Simulation summary

When Y$_{2}$ScIn$_{3}$Se$_{6}$ (No. 12) is calculated with HISS (remark: doubtful), the mean electron effective mass is 0.86 electron masses.
When Cs$_{2}$CuAuCl$_{6}$ (No. 139) is calculated with PBEsol+U, the mean electron effective mass is 0.87 electron masses.
We ran LDA on SrAgBiSe3 (P21/m) and found that its mean electron effective mass is 0.23 electron masses.
When ZrSn$_{4}$S$_{2}$Se$_{8}$ (No. 8) is calculated with HSE06+D3(BJ), the mean electron effective mass is 0.58 electron masses.
When InGa$_{5}$Te$_{4}$S$_{2}$ (No. 8) is calculated with HISS, the mean electron effective mass is 0.36 electron masses.
We ran mBEEF on FrTl$_{2}$Cl$_{3}$ (No. 139) and found that its mean electron effective mass is 0.61 electron masses.
We ran BEEF-vdW on AlGaSiO$_{5}$ (No. 36) and found that its mean electron effective mass is 0.43 electron masses.
We ran SCAN+rVV10 on SrNiTeO$_{6}$ (No. 149) and found that its mean electron effective mass is 2.27 electron masses.
When an atomically thin sheet of AsSe$_{2}$ (No. 12) (2 monolayers) is calculated with rVV10, the mean electron effective mass is 0.22 electron masses.
When AuRhO2 (P63/mmc) is calculated with r2SCAN+D3(BJ), the mean electron effective mass is 0.56 electron masses.
We ran GGA-PBEsol on CsTaSBr4 (C2) and found that its mean electron effective mass is 1.23 electron masses.
When KNa2VO4 (I-42m) is calculated with HSE06, the mean electron effective mass is 1.90 electron masses.
We ran GGA-PBEsol on SrPb$_{2}$Se$_{3}$ (No. 71) and found that its mean electron effective mass is 0.20 electron masses.
When LaBi$_{2}$Sc$_{3}$O$_{9}$ (No. 8) is calculated with LDA, the mean electron effective mass is 0.96 electron masses.
We ran r²SCAN on Pb$_{2}$CdS$_{3}$ (No. 71) (remark: doubtful) and found that its mean electron effective mass is 0.21 electron masses.
We ran vdW-DF2 on Ge$_{3}$As$_{2}$P (No. 12) and found that its mean electron effective mass is 0.16 electron masses.
When an atomically thin sheet of CuSO$_{4}$ (No. 11) (1 layer thick) is calculated with r2SCAN+D3(BJ) (remark: not the ground state; doubtful), the mean electron effective mass is 4.30 electron masses.
When Ag3VS3Se (R3m) is calculated with GGA-PBEsol (remark: doubtful), the mean electron effective mass is 4.07 electron masses.
When CuInSTe (Cc) is calculated with r2SCAN+rVV10, the mean electron effective mass is 0.07 electron masses.
We ran WC on chalcopyrite ZnGeN$_{2}$ and found that its mean electron effective mass is 0.17 electron masses.
We ran HISS on a sheet of BiRhBr6 (C2) (1 layer) and found that its mean electron effective mass is 2.73 electron masses.
We ran AM05 on La$_{2}$InGaO$_{6}$ (No. 12) and found that its mean electron effective mass is 0.43 electron masses.
We ran LDA on Ba$_{2}$Sr$_{2}$SeTe$_{3}$ (No. 65) (remark: doubtful) and found that its mean electron effective mass is 0.37 electron masses.
We ran r²SCAN on MgCdZn$_{2}$Te$_{4}$ (No. 156) and found that its mean electron effective mass is 0.13 electron masses.
When a sheet of InSbTe3 (Pnma) (4 layers) is calculated with r2SCAN+D3(BJ), the mean electron effective mass is 0.31 electron masses.
When an atomically thin sheet of HfNAt (No. 59) (2 monolayers) is calculated with HSE06+D3, the mean electron effective mass is 0.26 electron masses.
We ran optB88-vdW on SrZn$_{2}$Sb$_{2}$O$_{8}$ (No. 147) and found that its mean electron effective mass is 0.38 electron masses.
When Sc$_{5}$AgSe$_{4}$S$_{4}$ (No. 44) is calculated with N12, the mean electron effective mass is 0.63 electron masses.
We ran HSE06 on BaPbTi$_{2}$O$_{6}$ (No. 25) and found that its mean electron effective mass is 0.83 electron masses.
When Se$_{3}$S$_{5}$ (No. 1) is calculated with PBEsol+D3, the mean electron effective mass is 0.26 electron masses.
When Sn$_{3}$PtS$_{8}$ (No. 166) is calculated with TM, the mean electron effective mass is 0.48 electron masses.
We ran PBEsol+D3 on InAl$_{3}$P$_{2}$Sb$_{2}$ (No. 160) and found that its mean electron effective mass is 0.11 electron masses.